DFT results

formula  symmetry  system  theory  remark  result
Ta  Im-3m, no. 229  titanium diffusion by exchange with a vacancy, replacing tantalum, with a tantalum-site vacancy as its partner  PBEsol on r2SCAN geometries  the same calculation in r2SCAN missed its lab check on differences between solutes  activation energy of diffusion with equilibrium vacancies 3.93 eV; activation energy of diffusion at a fixed vacancy concentration 0.66 eV
gas-phase dissociation Hnacnac → CH3NHCCHC(CH3)NCH3 + CH3  -  parent molecule: N,N'-dimethyl-2,4-pentanediimine (enamine)  B2GP-PLYP-D3(BJ)//ωB97X-D3(BJ)  not checked against measurements  bond dissociation energy at 0 K 4.23 eV